We ran r2SCAN on Mg3Si4O11 in Pmma, no. 51 and found that its magnetic moment is 0.00 Bohr magnetons per atom.
When a neutral O vacancy defect in RbNaTa2O6 in P4/mmm, no. 123 (O-rich chemical potentials) is calculated with r2SCAN, the E_form is 5.75 eV.
We ran r2SCAN on Mg5RhPd5Bi in Pmma and found that its volumetric mass density is 8.14 g/cm³, its cohesive energy per atom is 3.64 eV atom⁻¹ and its DOS at EF is 0.332 per eV per atom.
When Sr4Sn2MoO10 in P21/c, no. 14 is calculated with r2SCAN, the B0 is 150 GPa.
When dizirconium carbide (Zr2C) in R-3m, no. 166 (without spin polarization) is calculated with r2SCAN+rVV10, the enthalpy of formation is -0.73 eV atom⁻¹.
We ran r2SCAN on the (10-12) surface of SrZnSi in P63/mmc and found that its vacuum work function is 3.40 eV.
We ran r2SCAN on 2H-LiTaS2 in P63/mmc and found that its volume per atom is 15.8 Å³ per atom.
We ran DD-r2SCANH with spin-orbit coupling on PtZnAl4As4 in I-4, no. 82 and found that its calculated energy band gap is 1.27 eV.
When a neutral Ag vacancy defect in Cs6Ag3Ta2SbTe12 in Fddd, no. 70 is calculated with r2SCAN+rVV10, the net magnetic moment of the vacancy supercell relative to the pristine supercell is 0.73 Bohr magnetons.
When Ti2Mo2N5 in C2/m, no. 12 is calculated with r2SCAN, the enthalpy of formation is -1.12 eV atom⁻¹.
When Cs4NaSnWO3F9 in Pm is calculated with r2SCAN, the B0 is 27 GPa.
When Rb2MgAuAs in Cmcm is calculated with r2SCAN, the enthalpy of formation is -0.62 eV atom⁻¹.